Simulation summary

Within PBEsol, β-tin elemental silicon is found to have a density of states within about 0.4 eV of the Fermi energy of 0.384 states/eV per atom. Within PBE, ordered PdGe0.5Si0.5 [P4mm] is found to have a density of states within about 0.4 eV of the Fermi energy of 0.248 states/eV per atom. A neutral molybdenum vacancy defect (Vac_{Mo}) in MoB4 (molybdenum tetraboride) [Immm] (25-atom cell) was studied in revPBE, where its density of states within about 0.4 eV of the Fermi energy equals 0.196 states/eV per atom. A chlorine-for-selenium substitution (Cl_{Se}) in a sheet of SnZrS2Se2 (25% Cl) was studied in r2SCAN (remark: doubtful), where its density of states within about 0.4 eV of the Fermi energy equals 0.178 states/eV per atom. Within PBE, Ga substituting for Ge in A15 Mo3Ge [Pm-3n] (12.5% Ga) is found to have a density of states within about 0.4 eV of the Fermi energy of 0.517 states/eV per atom. The neutral nitrogen interstitial (N_{i}) in TaAs (tantalum monoarsenide) [P-6m2] (36-atom cell) was studied in PBEsol, where its density of states within about 0.4 eV of the Fermi energy equals 0.215 states/eV per atom. A neutral silicon vacancy defect (Vac_{Si}) in hexagonal lutetium disilicide (36-atom cell) was studied in r2SCAN, where its density of states within about 0.4 eV of the Fermi energy equals 0.423 states/eV per atom. A neutral silicon vacancy defect (Vac_{Si}) in GeSiCSn [P-4m2] (32-atom cell) was studied in PBE (remark: doubtful), where its density of states within about 0.4 eV of the Fermi energy equals 0.203 states/eV per atom. Within PBEsol, a neutral In vacancy in InTe [Fm-3m] (32-atom cell) is found to have a density of states within about 0.4 eV of the Fermi energy of 0.404 states/eV per atom. Within PBE, VTaC2 [P4/mmm] is found to have a density of states within about 0.4 eV of the Fermi energy of 0.519 states/eV per atom. Y substituting for Hf in HfZr4 [P-6m2] (16.7% Y) was studied in r2SCAN, where its density of states within about 0.4 eV of the Fermi energy equals 0.942 states/eV per atom. Within r2SCAN, ordered TiGe0.5Si1.5 [P2/c] is found to have a density of states within about 0.4 eV of the Fermi energy of 0.335 states/eV per atom. Within BLYP, B2 GaNi [Pm-3m] is found to have a density of states within about 0.4 eV of the Fermi energy of 0.477 states/eV per atom. ordered Ta0.5Nb0.5Al5 [P312] was studied in PBE (remark: doubtful), where its density of states within about 0.4 eV of the Fermi energy equals 0.489 states/eV per atom. Within LDA, the Mo-W-Co-Ir compound Mo3W3CoIr [R3] is found to have a density of states within about 0.4 eV of the Fermi energy of 1.150 states/eV per atom, a spin polarization near E_F of -5.65 % and a highest spin magnetic moment among all atomic sites of 0.909 Bohr magnetons. Within PBE, BaSrRu2O6 [Amm2] is found to have a density of states within about 0.4 eV of the Fermi energy of 0.616 states/eV per atom. Within LDA, VTiSiGe [Pmm2] is found to have a density of states within about 0.4 eV of the Fermi energy of 0.672 states/eV per atom. calcium niobium titanium oxide (Ca2NbTiO6) [P4/mmm] was studied in PBEsol, where its density of states within about 0.4 eV of the Fermi energy equals 0.200 states/eV per atom. Within rev-vdW-DF2, B20 AlPt (remark: doubtful) is found to have a density of states within about 0.4 eV of the Fermi energy of 0.177 states/eV per atom. NbSSe [R3m] was studied in PBE+D3(BJ) (remark: doubtful), where its density of states within about 0.4 eV of the Fermi energy equals 0.693 states/eV per atom. Within PBE+D3(BJ), an iodine-for-selenium substitution (I_{Se}) (site 4 of 8) in niobium tungsten molybdenum selenide (NbW2MoSe8) [P3m1] (1 in 24) is found to have a density of states within about 0.4 eV of the Fermi energy of 0.278 states/eV per atom. Within PBEsol, Al substituting for Si (site 1 of 4) in ZrTi3Si4 [Pm] (3.12% Al) is found to have a density of states within about 0.4 eV of the Fermi energy of 0.397 states/eV per atom. Within LAK, a nitrogen-for-sulfur substitution (N_{S}) in PtZrSSe3 [P3m1] (1 in 4) is found to have a density of states within about 0.4 eV of the Fermi energy of 0.171 states/eV per atom. Pb substituting for Sn in β-Sn [I41/amd] (12.5% Pb) was studied in PBEsol, where its density of states within about 0.4 eV of the Fermi energy equals 0.505 states/eV per atom. A neutral molybdenum vacancy defect (Vac_{Mo}) (next to 8 Al and 2 Ni) in Mo-Cu-Ni-Al compound Mo2CuNiAl8 [P4/mmm] (24-atom cell) was studied in AM05, where its density of states within about 0.4 eV of the Fermi energy equals 0.384 states/eV per atom. Within r2SCAN, a neutral Sb vacancy in SbTe2I [Pmma] (32-atom cell) is found to have a density of states within about 0.4 eV of the Fermi energy of 0.406 states/eV per atom. Within LAK, a nitrogen-for-carbon substitution (N_{C}) (next to 6 Ta) in hafnium tantalum aluminum carbide (HfTaAlC) [P-3m1] (1 in 8) is found to have a density of states within about 0.4 eV of the Fermi energy of 0.293 states/eV per atom. strontium tantalum carbide (SrTa3C6) [R3m] was studied in PBEsol, where its density of states within about 0.4 eV of the Fermi energy equals 0.348 states/eV per atom. A neutral zirconium antisite on the titanium site (Zr_{Ti}) in zirconium titanium nitride (ZrTi2N3) [P-3m1] (24-atom cell) was studied in optB88-vdW, where its density of states within about 0.4 eV of the Fermi energy equals 0.382 states/eV per atom. Within rev-vdW-DF2, a neutral sulfur vacancy defect (Vac_{S}) (site 4 of 4) in niobium tungsten tin sulfide (NbW2SnS8) [P-6m2] (36-atom cell) (remark: doubtful: the cells may differ in a second way, such as a distortion that only some of them made, so their differences needn't come from the stated change) is found to have a density of states within about 0.4 eV of the Fermi energy of 0.241 states/eV per atom. A neutral silicon vacancy defect (Vac_{Si}) (site 4 of 6) in Si6C5Ge [P1] (36-atom cell) was studied in PBE, where its density of states within about 0.4 eV of the Fermi energy equals 0.182 states/eV per atom. The neutral carbon interstitial (C_{i}) in cobalt nickel silicide (CoNiSi4) [P4/mmm] (24-atom cell) was studied in PBE, where its density of states within about 0.4 eV of the Fermi energy equals 0.231 states/eV per atom.